| Crystal | Case | Method | Remark | Result |
|---|---|---|---|---|
| reaction Ir(EtCp)(cod)* → Ir(EtCp)* + cod* on Ir(100) | cod: 1,5-cyclooctadiene | harmonic transition-state theory on r²SCAN+rVV10//rev-vdW-DF2 | the same calculation in rev-vdW-DF2 missed its lab check on barriers; only an estimate, as no saddle converged | log10 of the rate constant of the forward reaction in s⁻¹ at 200 °C -21.9; log10 of the rate constant of the forward reaction in s⁻¹ at 300 °C -15.5; log10 of the rate constant of the forward reaction in s⁻¹ at 400 °C -11.1; log10 k<sub>b</sub> (s⁻¹ per site, unit coverages) at 300 °C -49.3; log10 of the reaction probability per gas-surface collision at 300 °C -14.3 |
| reaction Rh(MeCp)(chd)* → Rh(cyclo[CH2CHCHCHCHCH])(MeCp)* + H* on Rh(211) | chd: 1,3-cyclohexadiene | harmonic transition-state theory on RPBE//rev-vdW-DF2 | an adsorbate's ring lies on the surface, and has nearly left its metal; DFT didn't follow the whole path | log10 of the rate constant of the forward reaction in s⁻¹ at 200 °C 12.7; log10 of the rate constant of the forward reaction in s⁻¹ at 300 °C 12.8; log10 of the rate constant of the forward reaction in s⁻¹ at 400 °C 12.8 |